fcc argon (#225), pressure: 3 GPa; HSE06+BSE; binding energy of the lowest direct exciton 1.650 eV; energy of the lowest bright exciton 9.096 eV; refractive index at 589 nm with excitons 1.535; vs experiment: Ar (solid, Fm-3m) at ambient pressure: exciton binding energy = 2.1 eV (single crystal, n=1 Frenkel exciton), refractive index = 1.29 (at 488 nm, 60 K)
LiAgGa2Sn2Se8 (Imm2), on the lattice of LiAgAl2Sn2Se8; HSE06; computed smallest direct gap 1.101 eV
monoclinic Ca2ZnNSb (#11), under biaxial strain of +1% in the (100) plane, other dimensions fixed; HSE06; mean distance to the nearest neighbour 2.256 Å; shortest distance from Sb to its first shell of neighbours 2.586 Å; longest distance from Sb to its first shell of neighbours 2.586 Å
trigonal Pd5Ni2Si2Ge2 (#156); MACE-MPA-0 (machine-learned potential); energy of formation -0.38 eV/atom
orthorhombic Ca2In (#62), biaxially strained by +1% in the (001) plane; optB88-vdW; density of states within about 0.4 eV of the Fermi level 0.821 states/eV per atom; energy relative to the unstrained cell 1.188 meV/atom; mean in-plane stress, positive in tension 0.567 GPa
orthorhombic Sn2GeSi5 (#44); HSE06; volume 23.8 Å³/atom
tetragonal Pb2MoWO8 (#82); PBEsol; mean electron mass 1.08 m_e
HfZrW2Si4 (Pmmm); r2SCAN; volume 15.8 Å³/atom